Simulation summary

r²SCAN-D4/SMD//B3LYP-D4 gives the Si-C bond scission of SiF3-C6H5 by water in aqueous solution (cluster model of an as-made or plasma-exposed low-k film) (3 additional explicit water molecules, pure water, associative mechanism) (remark: this method missed its lab check; the change with temperature is unreliable) a log10(k_Eyring/s⁻¹) per bond at 80 °C in pure water of -3.1 and a log10(k_Eyring/s⁻¹) per bond at 160 °C in pure water of -1.7. LAK on r²SCAN geometries predicts that a Zn atom (bonded to 5 O; to 4 O without the defect; 2.53 Å from the defect) at interstitial H (charge -1; as a hydroxyl; nearest metals Ga at 2.5 Å, Zn at 2.5 Å, Zn at 2.5 Å, Ga at 3.0 Å and Ga at 3.0 Å) in amorphous Ga-Zn oxide (Ga:Zn = 2:1) (remark: such values missed their lab check; a learned potential made the glass; metals trap two of the electrons; includes a lasting rearrangement of the glass) has a ⁶⁷Zn NQCC (C_Q) of 15.5 MHz.